Calculated properties

Within HSE06, near-interfacial V_O defect with one F atom added, a-Al₂O₃ on a-InGaZn₄O₇ (within non-crystalline InGaZn₄O₇, 2.2 Å from interface no. 1) (remark: one site in one model; a lower structure may be missing; not checked against measurements) is found to have a binding energy (positive if bound) relative to interstitial F 7.0 Å into the amorphous InGaZn₄O₇, Fermi level at the VBM of amorphous InGaZn₄O₇ of -0.43 eV and an Eb(F) referenced to F interstitial 7.0 Å inside a-InGaZn₄O₇, bound > 0, EF = midgap of a-InGaZn₄O₇ of 2.05 eV.